amorphous SiO2 film surface with an areal OH density of 4.1/nm², reaction O-H* + AlMe3 → O-AlMe2* + CH4 (AlMe3 = trimethylaluminium) at a full inhibitor layer of bis(dimethylamino)dimethylsilane (bound by SiMe2(NMe2)2 + H* → SiC4H12N* + C2H7N; 2.1 per nm²), simulation cell cross-section 1.45 nm² by r2SCAN+rVV10 (remark: one patch of a glass that a learned potential made; the slab has a lower form) -> reacting H···C separation at the transition state 1.58 Å, reacting Al···O separation at the transition state 1.96 Å, reacting O···H separation at the transition state 1.12 Å, reacting Al···C separation at the transition state 2.07 Å